When Ti2Ru3RhAl2 [I-4m2] is calculated with HSE06, the volume is 13.7 Å³ per atom.
When C3Si4Ge7 [R3m] is calculated with PBEsol, the volume is 17.1 Å³ per atom.